Simulation summary

At the PBEsol level, polar orthorhombic (Pca21) Hf0.5Zr0.5O2 with Mn on 6.25% of the cation sites and compensating vacancies on 3.12% of the O sites (stress-free, one quasi-random Hf15Zr15Mn2O62 cell, uniform polarization reversal with oxygen crossing the cation planes, through Pbcm) (remark: not checked against measurements) shows a ΔEsw (switching barrier) of 137.6 meV per formula unit, an E_reversed − E_initial (dopants fixed in place) of 1.2 meV per formula unit and a half the switched polarization along c of 64.5 μC/cm2.